{"compound": "amorphous Ga-Zn-O with Ga:Zn = 1:1", "system": "O atom (bonded to 1 Ga and 2 Zn at 1.79 to 1.95 Å), defect-free, quenched sample 3", "method": "r²SCAN with semicore states", "remark": "such values missed their lab check; a learned potential made the glass", "C_Q(¹⁷O) [MHz]": 4.17}